Sb2AsS2 (space group C2/m), Ni substituting for Sb (3-fold site), 1 in 12
functional: HISS
calculated max. energy gap near E_F: 0.744 eV
calculated HOMO-LUMO gap: 0.000 eV
total magnetization of the cell: 1 μ_B
largest atomic spin magnetic moment: 1.162 μ_B

barium nickel oxide Ba4NiO6 (space group R-3c), neutral Li interstitial, 44-atom cell
functional: PBEsol
calculated max. energy gap near E_F: 0.662 eV
calculated HOMO-LUMO gap: 0.662 eV

SrHfO3 (space group Cmcm), Na substituting for Sr (8-fold site), 1 in 8
functional: TASK
calculated max. energy gap near E_F: 5.541 eV
calculated HOMO-LUMO gap: 0.000 eV
lab value: undoped SrHfO3 (cubic perovskite, Pm-3m): band gap 6.1 eV

Ag3SbF12 (space group P-1)
functional: r²SCANh
calculated max. energy gap near E_F: 1.975 eV
calculated HOMO-LUMO gap: 0.132 eV

Mg3BN3 (space group P4/mmm), B-site Si, 1 in 8
functional: r2SCAN
calculated max. energy gap near E_F: 0.766 eV
calculated HOMO-LUMO gap: 0.000 eV

potassium tantalum oxide KTaO3 (space group C2/m)
functional: LDA
calculated max. energy gap near E_F: 4.032 eV
calculated HOMO-LUMO gap: 4.032 eV
lab value: KTaO3 (cubic perovskite, Pm-3m): band gap 3.57 eV (electroreflectance)

In3AlP3Sb (space group Pm), neutral Al-on-Sb antisite, 32-atom cell
functional: HISS
remark: doubtful: the k-points may have missed a band edge, or a crossing of bands
calculated max. energy gap near E_F: 0.676 eV
calculated HOMO-LUMO gap: 0.676 eV

Mg2SiO4 (space group P-3m1), Si-site Cr, 1 in 6
functional: DD-r²SCANH
calculated max. energy gap near E_F: 6.662 eV
calculated HOMO-LUMO gap: 6.662 eV
total magnetization of the cell: 2 μ_B
largest atomic spin magnetic moment: 1.955 μ_B
lab value: undoped Mg2SiO4 (forsterite, Pnma): band gap 8.7 eV (300 K, normal-incidence specular reflectance)

Cd4SSe3 (space group P3m1), Hg substituting for Cd (site 3 of 8), 1 in 24
functional: DD-r²SCANH
calculated max. energy gap near E_F: 1.869 eV
calculated HOMO-LUMO gap: 1.869 eV

silver zinc aluminum selenide AgZn2AlSe4 (space group I-42m), Al-site Ga, 1 in 5
functional: r²SCAN+rVV10
calculated max. energy gap near E_F: 1.485 eV
calculated HOMO-LUMO gap: 1.485 eV

rhombohedral AlBiO3 (space group R3c), Bi-site Nb, 1 in 8
functional: HSE06
calculated max. energy gap near E_F: 2.422 eV
calculated HOMO-LUMO gap: 1.523 eV
total magnetization of the cell: 2 μ_B
largest atomic spin magnetic moment: 1.511 μ_B

RbMg4Sb3 (space group R-3m), Bi substituting for Mg (4-fold site), 1 in 16
functional: HSE06
calculated max. energy gap near E_F: 0.672 eV
calculated HOMO-LUMO gap: 0.000 eV
total magnetization of the cell: 1 μ_B
largest atomic spin magnetic moment: 0.179 μ_B